| formula | space group | method | result |
|---|---|---|---|
| LaVO3 | P21/c | r2SCAN+U | volume scaling exponent of the magnetic moment 0.32 |
| Mn3In2O8 | P-1 | r2SCAN+U | volume scaling exponent of the magnetic moment 0.33; modulus of hydrostatic compression 159 GPa |
| MnRh2TeO8 | P2/m | r2SCAN+U | volume scaling exponent of the magnetic moment 1.13 |
| VCrC | P21212 | r2SCAN | volume scaling exponent of the magnetic moment 22.4 |